crystal & space group & system & functional & remark & result \\
\hline
MgO & Fm-3m & interstitial H, charge 0, spin 1/2, about Td symmetry, nucleus: H with 4 Mg at 1.86 to 1.87 Å and 4 O at 1.92 to 1.93 Å, part of the defect and with the most spin & PBEsol on HSE06 geometries & this charge is never the stable one & isotropic ¹H hyperfine coupling a 1046 MHz; axial ¹H hyperfine coupling b (A∥ = a + 2b) 0.00 MHz; net spin on the atom (in its Voronoi cell) 0.456 electrons \\
reaction of adsorbed CuI with adsorbed H to give adsorbed Cu and adsorbed HI on the (111) surface of copper & - & - & r²SCAN+rVV10//rev-vdW-DF2 & this method puts whole depositions too far uphill & reaction energy (each species adsorbed separately) 1.99 eV \\
CsCl-type LaZn & No. 221 & crystal structure from r2SCAN & r²SCAN + Boltzmann transport with a constant relaxation time & this method missed its lab check on Hall coefficients for a constant mean free path; the lattice has imaginary phonons at 295 K in one or more functionals & ordinary weak-field Hall coefficient at 295 K (negative if electron-like) -2.31 ×10⁻¹⁰ m³/C \\
amorphous Ga2O3 & - & Ga atom (bonded to 4 O at 1.82 to 1.91 Å) (the higher in coupling of 2 such), pristine, quenched model 2 & DFT-r2SCAN & such values missed their lab check; a learned potential made the glass & quadrupole coupling C_Q of ⁷¹Ga 22.0 MHz; field-gradient asymmetry η 0.71 \\
CH2CCH2* → CH2CCH* + H* on Ir(211) & - & - & rev-vdW-DF2 & this method missed its lab check & activation barrier from the adsorbed reactant 0.55 eV; energy of the transition state relative to the gas-phase reactant -2.46 eV \\
intermediate of the gas-phase ligand exchange RuCp2 + AlH3 → RuHCp + AlH2Cp & - & 2S+1 = 1, both reactant-side and product-side bonds present & ωB97X-D3(BJ) & - & entropy at 298 K and 1 bar relative to the separated reactants -134.1 J/(mol K); Ru-Al distance (additional bond between the two reactants) 2.38 Å; Ru-Al Mayer bond order (additional bond between the two reactants) 0.59; Ru-H distance (additional bond between the two reactants) 1.69 Å; Ru-H Mayer bond order (additional bond between the two reactants) 0.46; total Hirshfeld charge on the first reactant's atoms 0.00 e \\
dehydrated a-SiO2 (strained, exposed Si sites, 1.4 free OH nm⁻²) & - & Al atom (in C5H13AlO; bonded to 2 C and O, and to O of the surface) of reacted AlMe2(OiPr) (inserted into a surface Si-O bond), surface coverage 0.69 nm⁻² & PBEsol ΔSCF on r²SCAN+rVV10 geometries & not checked against measurements; one small patch, and a learned potential made the glass; the surface is metastable, as it has a lower form; other products may be lower & core-level Al 2p3/2 binding-energy shift (relative to Al bonded to O and 2 C in gaseous AlMe2(OiPr)) -0.44 eV \\
oxygen vacancy close to the Si(001)–SiO2 interface in structural model 3 & - & 2.7 Å deep in amorphous SiO2 measured from interface 1, site bonded to 2 Si atoms, Fermi level at the VBM of Si, O2 molecules as reservoir & DFT-r2SCAN & one site in one model; not converged with the cell's size; not checked against measurements & formation energy (charge +2) 9.15 eV \\
the gas-phase ion-pair formation e⁻ + AsCl2(NHMe) → AsCl(NHMe)⁺ + Cl⁻ + e⁻ & - & - & PBE0-D3(BJ)//ωB97X-D3(BJ) & not checked against measurements & thermochemical threshold energy at 0 K 6.89 eV \\
amorphous InGaZnO4 of low density (5.53 g/cm³) & - & Ga atom (bonded to 4 O at 1.83 to 1.86 Å) (the higher in coupling of 2 such), defect-free, quenched sample 4 & r²SCAN with semicore states & such values missed their lab check; a learned potential made the glass & quadrupole coupling C_Q of ⁷¹Ga 19.9 MHz \\
Ti-doped tetragonal ZrO2 (P42/nmc) with 12.5% of the cation sites substituted & - & epitaxially strained to the (001) plane of the polar phase at -2% biaxial strain, in its own lowest-energy orientation, single Zr28Ti4O64 SQS & DFT-PBEsol & not checked against measurements & shortest edge of the pseudocubic cell 4.907 Å; middle edge of the pseudocubic cell 5.115 Å; longest edge of the pseudocubic cell 5.136 Å \\
the reaction CH3CH(CH2)OH* → CH3CH(CH)OH* + H* on Co(0001) & - & - & RPBE//rev-vdW-DF2 & not checked against measurements & reaction energy (each species adsorbed separately) -0.02 eV \\